First-principles data

When the gas-phase dissociative electron attachment e⁻ + NbEtCl4 → NbEtCl3⁻ + Cl is calculated with PBE0-D3(BJ)//ωB97X-D3(BJ) (remark: not checked against measurements), the thermochemical threshold energy at 0 K is 1.17 eV.
When the etch step (*N)SiF3 + HF(g) + NH3(g) → *NH + NH3(g) + SiF4(g) (HF breaking the last Si-N back bond, with NH3 as the proton's relay; once the site has reacted with 2 HF; the site also has a dative bond) on β-Si3N4 (0001) slab with 6.0 surface NH2 and 6.0 surface NH per square nanometer (cell area 1.50 nm²) is calculated with transition-state theory on r2SCAN+rVV10 (remark: this method missed its lab check on barriers; the reference surface relaxed to a lower form), the log10 of the rate constant of crossing the barrier in s⁻¹ (from the adsorbed state, 25 °C) is -1.7, the log10 of the rate constant of crossing the barrier in s⁻¹ (from the adsorbed state, 250 °C) is 4.3 and the log10 of the rate constant of crossing the barrier in s⁻¹ (from the adsorbed state, 600 °C) is 7.4.
We ran transition-state theory with Eckart tunneling on r2SCAN-D4//ωB97X-D3(BJ) on the gas-phase reaction Al(CH3CH(CH3)O)(CH3)2 + Si(OH)2(OSiH3)2 → Al(OSi(OH)(OSiH3)2)(CH3CH(CH3)O)(CH3) + CH4 (second reactant: a molecular model of a geminal silanol; surface modeled: silica) (remark: not checked against measurements; overstated, as the saddle lies below the reactants) and found that its log10 of the rate constant in cm³ molecule⁻¹ s⁻¹ (100 °C, high-pressure limit) is -10.8, its log10 of the rate constant in cm³ molecule⁻¹ s⁻¹ (200 °C, high-pressure limit) is -12.3, its log10 of the rate constant in cm³ molecule⁻¹ s⁻¹ (300 °C, high-pressure limit) is -13.3 and its log10 of the rate constant in cm³ molecule⁻¹ s⁻¹ (400 °C, high-pressure limit) is -14.0.
We ran HSE06 hybrid DFT on H interstitial near the amorphous HfO2/amorphous InGaZnO4 interface (1.0 Å from interface 2 in a-InGaZnO4, bonded to 1 O for q = +1 and to 1 Hf + 2 Zn for q = -1) (remark: one site in one model; one charge is only metastable; this method missed its lab check; includes rebonding) and found that its mass-weighted displacement ΔQ between the charge states (+1/-1) is 10.4 amu^½ Å.
We ran r2SCAN on r2SCAN+rVV10 geometries on a surface O atom (bonded to Si, and to Ga of the adsorbate; 0.3 Å below the adsorbate-free surface's top heavy atom) beside the adsorbed product of the step O-H* + GaMe3 → O-GaMe2* + CH4 on SiO2(101) (α-cristobalite, single SiOH: 4.9 nm⁻²) (surface concentration Γ = 0.61 nm⁻²) (remark: the product may have lower forms) and found that its Bader charge of O (ground state) is -1.51 e and its Bader charge of O (with the core hole, counting its charge) is -0.85 e.
We ran r2SCAN-D4/SMD//B3LYP-D4 on aqueous-phase silicon–nitrogen bond hydrolysis assisted by H3PO4 in silicon nitride modeled as the Si(NHSiH3)2F-NHSiH3 cluster (3 additional explicit water molecules, 1 M etchant, associative mechanism) (remark: this method missed its lab check) and found that its Gibbs energy of the seventh transition state relative to the separated reactants (H transfer, 25 °C) is 3.5 kJ/mol, its Gibbs energy of the seventh intermediate relative to the separated reactants (adduct, 25 °C) is 6.1 kJ/mol, its Gibbs energy of the eighth transition state relative to the separated reactants (Si-N breaks, 25 °C) is 19.2 kJ/mol and its Gibbs energy of the product complex relative to the separated reactants (25 °C) is -33.5 kJ/mol.
We ran transition-state theory with Eckart tunneling on PBE0-D3(BJ)//ωB97X-D3(BJ) on the protonolysis reaction TaCl5 + HN(CH3)2 → Ta(N(CH3)2)Cl4 + HCl in the gas phase (remark: the same calculation in ωB97M-V missed its lab check on rates; the pair may be trapped as a complex) and found that its log10 of the rate constant in cm³ molecule⁻¹ s⁻¹ (100 °C, high-pressure limit) is -19.4, its log10 of the rate constant in cm³ molecule⁻¹ s⁻¹ (200 °C, high-pressure limit) is -18.3, its log10 of the rate constant in cm³ molecule⁻¹ s⁻¹ (300 °C, high-pressure limit) is -17.5 and its log10 of the rate constant in cm³ molecule⁻¹ s⁻¹ (400 °C, high-pressure limit) is -17.0.
When the gas-phase DEA reaction GaH2F + e⁻ → GaHF + H⁻ is calculated with ωB97M-V//ωB97X-D3(BJ) (remark: not checked against measurements), the thermochemical threshold energy at 0 K is 2.55 eV.
We ran ωB97M-V//ωB97X-D3(BJ) on the gas-phase dissociation FeCp(OH)⁻ → FeCp⁻ + OH (remark: not checked against measurements) and found that its dissociation energy at 0 K is 4.42 eV.
We ran LAK on r2SCAN geometries on an In atom (bonded to 6 O; 3.09 Å from the defect) at interstitial H (charge +1; as a hydroxyl; nearest metals Zn at 2.2 Å, Zn at 2.5 Å, In at 2.6 Å, In at 2.7 Å and Ga at 2.9 Å) in amorphous In-Ga-Zn oxide (In:Ga:Zn = 5:1:6) (remark: such values missed their lab check, which had only other elements; a learned potential made the glass) and found that its quadrupole coupling C_Q of ¹¹⁵In is -188 MHz.
When CH3I(ads) on RuAl(100) with Al termination is calculated with rev-vdW-DF2, the zero-point energy change on adsorption is 0 eV, the net Bader charge on the adsorbate is -0.15 e, the work function change on adsorption (one adsorbate per 1.07 nm²) is -0.34 eV and the highest harmonic wavenumber of the adsorbate is 3099 cm-1.
When W_Ga-H complex near the a-SiO2/a-InGaZnO4 interface (6.1 Å from interface 1 on the amorphous InGaZnO4 side) is calculated with r2SCAN meta-GGA (remark: one site in one model; includes a wider rearrangement of the stack; an unsure charge correction; the passivant doesn't stay bonded at the defect; not checked against measurements), the binding energy (positive if bound) relative to a free H atom (charge +3 before and after) is 2.67 eV, the binding energy (positive if bound) relative to a free H atom (Fermi level at the VBM of amorphous InGaZnO4) is 4.30 eV, the binding energy (positive if bound) relative to a free H atom (Fermi level at mid-gap of amorphous InGaZnO4) is 3.54 eV and the binding energy (positive if bound) relative to a free H atom (Fermi level at the CBM of amorphous InGaZnO4) is 2.79 eV.
When a pair of neutral Ne and Ba atoms in vacuum (head-on impact, CM-frame energies, lowest electronic state obtained) is calculated with scalar-relativistic LDA (remark: not checked against measurements; the basis may hold a barely bound electron too tightly), the distance of closest approach (at 3000 eV) is 0.3393 Å.
When the reaction Mo(CO)6 → Mo(CO)5* + CO* at a full inhibitor layer of acetylacetone (enol) (bound by Hacac → C5H7O2* + ½ H2; 2.7 per nm²), less one molecule per cell, on clean tungsten (110) surface (supercell area of 1.48 nm²) is calculated with r2SCAN+rVV10, the reacting Mo-C distance at the transition state is 2.72 Å and the reacting C-W distance at the transition state is 2.24 Å.
When a Zn atom (bonded to 4 O; 2.60 Å from the defect) at interstitial H (charge -1; as a hydroxyl; nearest metals Zn at 2.6 Å, Zn at 2.6 Å, Zn at 2.6 Å, Zn at 2.7 Å and Zn at 2.7 Å) in amorphous Ga-Zn-O with Ga:Zn = 2:1 is calculated with LAK on r2SCAN geometries (remark: such values missed their lab check; a learned potential made the glass; metals trap two of the electrons, and in HSE06 such forms are almost never as stable as charge +1; includes a lasting rearrangement of the glass), the quadrupole coupling C_Q of ⁶⁷Zn is -35.6 MHz.
When zinc blende GaN with Zn on 25% of the cation sites and Zr on 25% of the cation sites (stress-free, one quasi-random Ga24Zn12Zr12N48 cell) is calculated with DFT (PBEsol) (remark: not checked against measurements), the energy relative to the wurtzite phase is 34.6 meV per formula unit.
We ran transition-state theory with Eckart tunneling on ωB97M-V//ωB97X-D3(BJ) on the gas-phase reaction Hf(CH3)2Cp2 + Si(NH2)4 → Hf(NHSi(NH2)3)(CH3)2Cp + CpH (second reactant: a molecular model of an amino group; surface modeled: silicon nitride) (remark: not checked against measurements; another of the model's groups binds in the highest saddle, which may lie too low) and found that its log10 of the reaction probability per collision (100 °C, high-pressure limit) is -19.8, its log10 of the reaction probability per collision (200 °C, high-pressure limit) is -17.2, its log10 of the reaction probability per collision (300 °C, high-pressure limit) is -15.5 and its log10 of the reaction probability per collision (400 °C, high-pressure limit) is -14.2.
When a defect pair of Hf-site Al and an O vacancy defect in HfZrO4 (hafnium zirconate) (Pc) (polar orthorhombic phase, Hf and Zr in alternate (001) planes, charge 0, spin 1/2, on the O site with 2 Hf and 2 Zr at a mean 2.19 Å, about C1 symmetry, nucleus: O with 1 Al at 2.01 Å, 2 Zr at 2.19 to 2.46 Å and 1 Hf at 2.21 Å, 2.21 Å from the atom with the most spin) is calculated with DD-PBE0 on HSE06 geometries, the isotropic ¹⁷O hyperfine coupling a is -8.05 MHz, the axial ¹⁷O hyperfine coupling b (A∥ = a + 2b) is -2.15 MHz, the quadrupole coupling eQVzz/h of ¹⁷O is -1.24 MHz and the net spin on the atom (in its Voronoi cell) is 0.035 electrons.
When the loss of one H atom from adsorbed CH3NH2 to the Cu(111) surface, leaving CH2NH2* and H* is calculated with rev-vdW-DF2 (remark: not checked against measurements), the reaction energy (each species adsorbed separately) is 0.93 eV.
We ran r2SCAN meta-GGA on an O vacancy holding one H (charge 0; with one electron trapped on metals) in amorphous In-Ga-Zn oxide (In:Ga:Zn = 2:1:2) (remark: not checked against measurements; a learned potential made the glass; such forms are almost never the stable ones; most sites may ionize in a larger cell) and found that its standard deviation of the whole ESR pattern from In, Ga and H hyperfine splittings (mean over 5 sites) is 354.3 mT, its standard deviation of the whole ESR pattern from In, Ga and H hyperfine splittings (lowest of 5 sites) is 97.1 mT, its standard deviation of the whole ESR pattern from In, Ga and H hyperfine splittings (highest of 5 sites) is 669.9 mT and its scatter (1σ) of the standard deviation of the whole ESR pattern from In, Ga and H hyperfine splittings (over 5 sites) is 252.0 mT.
When Zn-site P in ZnO (zinc(II) oxide) (defect charge +3, point group C3v) is calculated with HSE06 at r2SCAN's lattice (remark: further local modes may be missing), the mean distance from P to 4 O neighbours (for the defect's P) is 1.563 Å.
When As-site Mg in monoclinic arsenic(III) telluride (at the 4i position with 6 Te nearest neighbours at 2.88 Å on average) is calculated with DD-RSH-CAM, the distance from the Mg atom to its nearest neighbour, Te (charge -1) is 2.84 Å and the displacement of the Mg atom from the lattice site (charge -1) is 0.11 Å.
We ran detailed balance with unit sticking on optB88-vdW//rev-vdW-DF2 on atomic I adsorbed on Sc/Si-terminated ScSi(010) (axes c < a < b) (remark: the same calculation in rev-vdW-DF2 missed its lab check on binding energies; the program warned about an electronic state) and found that its log10 of the desorption rate constant in s⁻¹ (200 °C) is -27.3, its log10 of the desorption rate constant in s⁻¹ (300 °C) is -20.2 and its log10 of the desorption rate constant in s⁻¹ (400 °C) is -15.1.
We ran rev-vdW-DF2//r2SCAN+rVV10 on the etch step (*Si)2(*SiH)SiH + HF(g) → (*Si)2(*SiH)SiF + H2(g) (HF replacing H) on Si(100)-(2×1) slab fully H-capped at the dimers, one H per dimer atom (cell area 1.18 nm²) (remark: not checked against measurements) and found that its adsorption energy before reaction (negative if bound) is -0.19 eV, its reaction energy (from the separated reactants to the separated products) is -0.98 eV, its reaction energy (from the separated reactants to the adsorbed products, before desorption) is -1.04 eV and its desorption energy of the gaseous product is 0.05 eV.
We ran transition-state theory on r2SCAN-D4//ωB97M-V on the gas-phase reaction Mg(iPr-amd)2 + H2O → Mg(OH)(iPr-amd) + HiPr-amd (iPr-amd: N,N'-diisopropylacetamidinato) (remark: not checked against measurements; the saddle lies below the separated products; the reactants first form a complex; a lower saddle may have been missed; the barrier from the reactants' complex may be much higher) and found that its log10 of the rate per molecule in s⁻¹ under 100 Pa of the co-reactant (200 °C) is 3.9, its log10 of the rate per molecule in s⁻¹ under 100 Pa of the co-reactant (300 °C) is 5.0 and its log10 of the rate per molecule in s⁻¹ under 100 Pa of the co-reactant (400 °C) is 5.1.
We ran B2GP-PLYP-D3(BJ)//ωB97X-D3(BJ) on the gas-phase dissociative ionization e⁻ + AsH2Me → AsH2 + CH3⁺ + 2 e⁻ (remark: not checked against measurements) and found that its thermochemical threshold energy at 0 K is 12.36 eV.
We ran r2SCAN + T-matrix and Boltzmann transport on Sn-site Zr in cassiterite (stannic oxide) (neutral, defect concentration 1 × 10²⁰ cm⁻³) (remark: this method missed its lab check) and found that its mean phonon-defect scattering rate from the mass change alone (1.5 THz) is 0.044 ns⁻¹, its mean phonon-defect scattering rate from the mass change alone (2 THz) is 0.16 ns⁻¹, its mean phonon-defect scattering rate from the mass change alone (3 THz) is 1.3 ns⁻¹, its mean phonon-defect scattering rate from the mass change alone (4 THz) is 7.7 ns⁻¹, its mean phonon-defect scattering rate from the mass change alone (6 THz) is 11 ns⁻¹ and its mean phonon-defect scattering rate from the mass change alone (8 THz) is 6.8 ns⁻¹.
When gaseous AlMe2(OEt) (name: ethoxodimethylaluminium) is calculated with r2SCAN-D4//ωB97X-D3(BJ) (remark: not checked against measurements), the vertical ionization energy is 9.06 eV and the adiabatic ionization energy is 8.68 eV.
When Hf0.5Zr0.5O2 (polar orthorhombic Pca2₁) doped with Co on 6.25% of the cation sublattice and charge-balanced by vacancies on 3.12% of O sites (σ = 0, Hf15Zr15Co2O62 SQS (one configuration), homogeneous P reversal through Pbcm, O anions traversing the metal planes) is calculated with DFT-LDA (remark: not checked against measurements), the switching barrier is 155.6 meV per formula unit and the energy of the reversed state relative to the start, with the dopants left in place is 20.3 meV per formula unit.
When the gas-phase dissociative ionization e⁻ + AsH(NH2) → As(NH2)⁺ + H + 2 e⁻ is calculated with B2GP-PLYP-D3(BJ)//ωB97X-D3(BJ) (remark: not checked against measurements), the thermochemical threshold energy at 0 K is 10.27 eV.
We ran HSE06 + transition-state theory with a kT/h prefactor on near-interface oxygen vacancy in a-HfO2/a-InGaZn4O7 (6.7 Å into the amorphous InGaZn4O7 from interface 1, total charge +2, reaction: H in the O vacancy + H on a nearby anion → the vacancy + H2) (remark: one path at one site in one model; the reactants have a lower arrangement; not checked against measurements) and found that its log10 of the zero-point-corrected forward rate per second (at 125 °C) is 7.3 and its log10 of the zero-point-corrected forward rate per second (at 400 °C) is 9.8.
We ran HSE06 hybrid DFT on polar orthorhombic (space group No. 29) HfO2 co-substituted with La (12.5% of cation sites) and Ge (6.25% of cation sites) plus compensating O-site vacancies (3.12% of O sites) (relaxed lattice parameters and positions (zero stress), one Hf26La4Ge2O62 SQS, no configurational averaging) (remark: not checked against measurements; the polar phase is strongly distorted) and found that its theoretical band gap (counting any defect levels) is 5.40 eV.